Simulation summary

At the HSE06 level, Sn substituting for Hg in zinc-blende HgSe (F-43m) (1 in 16) shows a calculated largest spacing between adjacent energy levels near the Fermi level of 0.461 eV and a calculated energy gap between occupied and unoccupied states of 0.461 eV. In the lab, undoped HgSe (F-43m) shows a band gap of 0.0 eV (zero-gap material).

According to DSH, Rb3PoH (R-3m, No. 166) has a calculated largest spacing between adjacent energy levels near the Fermi level of 3.807 eV and a calculated energy gap between occupied and unoccupied states of 3.807 eV.

According to r²SCAN+rVV10, a neutral Sn-on-Te antisite (next to 2 Mg, 3 Pb and 1 Sn) in MgPb3Sn2Te6 (P-1) (36-atom cell) has a calculated largest spacing between adjacent energy levels near the Fermi level of 0.582 eV and a calculated energy gap between occupied and unoccupied states of 0.000 eV.

At the LAK level, MgIn2Po4 (I-4, No. 82) shows a calculated largest spacing between adjacent energy levels near the Fermi level of 0.637 eV and a calculated energy gap between occupied and unoccupied states of 0.637 eV.

At the vdW-DF2 level, Bi substituting for Zn (Bi_Zn) in KZnB3O6 (P-1, No. 2) (1 out of 4) shows a calculated largest spacing between adjacent energy levels near the Fermi level of 2.427 eV and a calculated energy gap between occupied and unoccupied states of 0.600 eV.

At the GW (G₀W₀@r²SCAN) level, Si substituting for C (Si_C) in YAlCO (P63mc, No. 186) (1 out of 8) shows a calculated largest spacing between adjacent energy levels near the Fermi level of 1.566 eV and a calculated energy gap between occupied and unoccupied states of 1.566 eV.

According to r²SCAN+SOC, Cs substituting for Ba (Cs_Ba) in BaY2O4 (Fd-3m, No. 227) (1 out of 8) has a calculated largest spacing between adjacent energy levels near the Fermi level of 3.830 eV and a calculated energy gap between occupied and unoccupied states of 0.000 eV.

At the HSE06 level, Br substituting for O (Br_O) (2-fold site) in InVO4-V (1 out of 16) shows a calculated largest spacing between adjacent energy levels near the Fermi level of 2.663 eV, a calculated energy gap between occupied and unoccupied states of 2.663 eV, a net spin magnetization integrated over the cell of 1 μ_B and a maximum atom-resolved spin moment of 0.819 μ_B.

According to HSE06, Ge substituting for Sb (site 4 of 4) in Ga5Al2Sb7 (I-4m2) (1 in 14) (remark: doubtful: the run may have ended in a false, metastable or unconverged electronic or spin state) has a calculated largest spacing between adjacent energy levels near the Fermi level of 0.904 eV and a calculated energy gap between occupied and unoccupied states of 0.000 eV.

At the HISS level, SrMg2H6 (P4/mmm, No. 123) shows a calculated largest spacing between adjacent energy levels near the Fermi level of 4.264 eV and a calculated energy gap between occupied and unoccupied states of 4.264 eV.

At the GW (G₀W₀@r²SCAN) level, a neutral vacancy on the As sublattice (V_As) in Al4P3As (Amm2, No. 38) (32-site supercell) shows a calculated largest spacing between adjacent energy levels near the Fermi level of 1.059 eV.

At the HSE06+D3(BJ) level, N substituting for O (site 1 of 3) in IrS2O8 (C2/m) (1 in 24) (remark: doubtful) shows a calculated largest spacing between adjacent energy levels near the Fermi level of 1.758 eV, a calculated energy gap between occupied and unoccupied states of 1.564 eV, a net spin magnetization integrated over the cell of 2 μ_B and a maximum atom-resolved spin moment of 0.806 μ_B.